formula & symmetry & case & functional & remark & result & measured \\
\hline
TcCd7As16 & I222 & - & r²SCAN+rVV10 & - & shear elastic modulus 18 GPa; E 49 GPa & - \\
HfMoCo2Si2 & Pmn21 & - & RPBE & −1.73 eV on another face & RPBE ΔE_ads(*N) -1.10 eV & - \\
Ru2TaO6 & P4_2/mnm & - & r2SCAN meta-GGA & - & maximum magnetic moment on an individual atom 0.85 Bohr magnetons; magnetization 0.00 T; magnitude of the spin polarization at the Fermi level 0.00 %; magnetic energy difference ΔE = E_other − EFM (lowest-energy other order) -60 meV per magnetic atom & - \\
thenardite-type Cd2SiO4 & - & (111) face & r2SCAN meta-GGA & - & valence band maximum below the vacuum level 5.36 eV & - \\
n = 2 Ruddlesden–Popper Sr3Ti2O7 & - & - & r2SCAN meta-GGA & - & ⟨γ⟩_Wulff 0.97 J/m^2; surface area fraction of the dominant form on the equilibrium crystal shape 40 %; equilibrium morphology flatness 1.33; equilibrium crystal shape (ECS) elongation 1; Wulff shape sphericity Ψ 0.88; E_form (5 nm NP) -3.288 eV atom⁻¹ & - \\
hcp Ni & P63/mmc & - & r2SCAN meta-GGA & - & formation energy per atom 0.05 eV atom⁻¹ & - \\
BiOTe2 & C2 & - & r2SCAN meta-GGA & - & mass per unit volume 7.47 g/cm³; energy above the convex hull of competing phases 83 meV per atom; cohesive energy Ec 2.94 eV atom⁻¹ & - \\
BaSr2VO5 & I4/mcm & - & r2SCAN meta-GGA & the magnetic order is undecided & maximum magnetic moment on an individual atom 0.69 Bohr magnetons; magnetization 0.00 T; magnetic energy difference ΔE = E_other − EFM (lowest-energy other order) 0.0 meV per magnetic atom & - \\
α-PbO2-type GeO2 & - & - & r²SCAN+rVV10 & - & shear elastic modulus 150 GPa; E 380 GPa & GeO2 (amorphous, vitreous): Young's modulus 43.3 GPa (298 K); GeO2 (rutile structure, P42/mnm): shear modulus 150.8 GPa (298 K, isotropic average) \\
Sc6Ta3C6S2Br & P-3m1 & - & r2SCAN meta-GGA & - & formation energy per atom -1.22 eV atom⁻¹ & - \\
TbNiSn & Pnma & - & r2SCAN meta-GGA & - & formation energy per atom -0.71 eV atom⁻¹ & - \\
GaCl3 & C2/m & (20-1) surface, against: GaAs & r²SCAN+rVV10 & about 0.4 eV less on a face of like energy & ionization potential (semilocal DFT) 8.34 eV; semilocal EA 3.81 eV & - \\
Ba2ScWO6 & R-3m & - & r²SCAN+U & - & maximum magnetic moment on an individual atom 0.43 Bohr magnetons; magnetization 0.00 T; magnetic energy difference ΔE = E_other − EFM (lowest-energy other order) -4 meV per magnetic atom & - \\
GdSi62N & R3m & - & r2SCAN meta-GGA & - & volume 20.1 Å³/atom & - \\
Li9La2Mg3As7 & P-6 & compare: mixture & BEEF-vdW against the same mixture relaxed again & - & ΔE vs. competing-phase mixture (BEEF-vdW) 41 meV per atom & - \\
Sr2MnGe3(PO4)6 & P-1 & - & r²SCANh & the magnetic order is undecided & maximum magnetic moment on an individual atom 4.30 Bohr magnetons; magnetization 0.14 T; magnetic energy difference ΔE = E_other − EFM (lowest-energy other order) 0.0 meV per magnetic atom & - \\
Th11O12Te10 & I4/mmm & - & HSE06 hybrid DFT & - & computed Eg (direct) 0.93 eV & - \\
CaNi3O7 & R-3 & - & r²SCAN+U+rVV10 & - & computed Eg (direct) 1.42 eV & - \\
Ru7RhGe12 & P21212 & (011) surface & learned potential, on a structure that it relaxed and DFT didn't & - & ΔE_H* (MLFF energy and relaxation, not DFT-relaxed) -0.75 eV; ΔE_S* (MLFF energy and relaxation, not DFT-relaxed) -1.49 eV; E_ads(H) − E_ads(S) from an MLIP (MLIP-relaxed structure, no DFT relaxation) 0.74 eV & - \\
Nd3AsTe3 & I4_132 & - & r²SCAN+rVV10 & - & bulk modulus B 43 GPa & - \\
LiCdAlTe3 & C2221 & (110) surface & HSE06, as a correction to r²SCAN+rVV10 & about 0.8 eV more on a face of like energy & ionisation energy (IE) of the most stable crystal face calculated with HSE06 5.28 eV; HSE06 electron affinity 2.60 eV & - \\
Na3CrGe12Te16 & R3m & (02-21) surface & r2SCAN meta-GGA & - & specific surface energy 0.24 J/m^2 & - \\
Tl2Zn3Mo6O16 & R-3m & - & the study of doping limits (r²SCAN+rVV10, against HSE06's band edges) & - & p-type Fermi level limit above Ev 1.79 eV; n-type dopability limit below the conduction-band minimum (CBM) 0.51 eV & - \\
Y3InAs2Te2 & R-3m & - & r2SCAN meta-GGA & - & ⟨γ⟩_Wulff 0.29 J/m^2; surface area fraction of the dominant form on the equilibrium crystal shape 62 %; equilibrium morphology flatness 3.54; equilibrium crystal shape (ECS) elongation 1; Wulff shape sphericity Ψ 0.68; E_form (5 nm NP) -1.380 eV atom⁻¹ & - \\
Mg3BeTe4 & I-42m & - & r2SCAN meta-GGA & - & volume 30.7 Å³/atom & - \\
ScIr2Si2 & I4/mmm & (105) face & r2SCAN meta-GGA & - & specific surface energy 1.85 J/m^2 & - \\
orthorhombic Ni4Nb2O9 & Pbcn & point defect V_O (q = 0), O-rich & r²SCAN+U & - & formation energy E_f 5.24 eV & - \\
In4GeTe3S & Pa-3 & - & r²SCAN+rVV10 & - & volume 29.5 Å³/atom & - \\
ErIr3B & Pm-3m & (111) surface & r2SCAN meta-GGA & - & non-dissociative N2 adsorption energy with the r2SCAN functional -0.66 eV & - \\
K3TaSe4 & Pmn2_1 & - & r²SCAN+rVV10 & - & mass per unit volume 3.39 g/cm³; energy above the convex hull of competing phases 88 meV per atom; cohesive energy Ec 3.96 eV atom⁻¹ & - \\
BiSb4Te2 & C2/m & - & r²SCAN+D4 & - & volume 32.1 Å³/atom & - \\
HgS & I4_132 & (110) face & r2SCAN meta-GGA & on (110), next to Hg and S & DFT-r2SCAN reaction barrier for H2 dissociation starting from the free molecule and clean surface 1.14 eV; r²SCAN transition state energy for dissociative chemisorption of H2 1.14 eV & - \\